First-principles data

Task: estimate the DFT-PBE result for the (11-20) face of ordered Ga0.5Al0.5Sb (R3m) (slab thickness = 8.6 Å) (remark: doubtful: it includes the strain energy of another functional's geometry).
Answer: surface energy 0.5 J/m²

Task: estimate the DFT-PBE result for the (110) face of AlNiRuTi (P4mm) (slab thickness = 6.4 Å) (remark: doubtful: it includes the strain energy of another functional's geometry).
Answer: surface energy 1.9 J/m²

Task: estimate the DFT (LDA) result for the (101) surface of SrFe2As2 (I4/mmm) (3.8 Å film) (remark: doubtful: it includes the strain energy of another functional's geometry).
Answer: surface energy 1.5 J/m²

Task: estimate the DFT-PBEsol result for the (100) surface of In2Te5 (I4/m) (12.0 Å film).
Answer: surface energy 0.2 J/m²

When ZrO2 (amorphous) is measured, the mean surface energy is 0.5 J/m² (surface in air, drop solution calorimetry).
Q: What does CHGNet 0.3.0 (machine-learned potential) give for the (110) face of anatase-type zirconium oxide (I41/amd) (slab thickness = 4.3 Å)?
A: The surface energy is 1.4 J/m².

Q: What does DFT-PBEsol give for the (010) face of GeSiW (Pmmn) (slab thickness = 4.0 Å)?
A: The surface energy is 2.1 J/m².

Task: estimate the DFT-PBEsol result for the (001) face of γ-CuTi-type AgZr (slab thickness = 19.6 Å).
Answer: surface energy 2.5 J/m²

Task: estimate the SevenNet-l3i5 (machine-learned potential) result for the (001) face of molybdenum(IV) oxide (Fd-3m) (slab thickness = 4.1 Å).
Answer: surface energy 0.7 J/m²

Task: estimate the MACE-MPA-0+D3(BJ) (machine-learned potential) result for the (100) face of gallium orthophosphate (I-4) (slab thickness = 9.9 Å).
Answer: surface energy 1.0 J/m²

Q: What does revPBE give for the (100) face of Ni5Pd2 (C2/m) (slab thickness = 8.3 Å) (remark: doubtful: it includes the strain energy of another functional's geometry)?
A: The surface energy is 1.8 J/m².

Q: What does MACE-MPA-0 (machine-learned potential) give for the (100) face of NNbTa (P4/nmm) (slab thickness = 4.7 Å)?
A: The surface energy is 2.1 J/m².

Task: estimate the r2SCAN+rVV10 result for the (100) surface of PbSn4SeTe4 (I4mm) (9.0 Å film) (remark: doubtful: it includes the strain energy of another functional's geometry).
Answer: surface energy 0.3 J/m²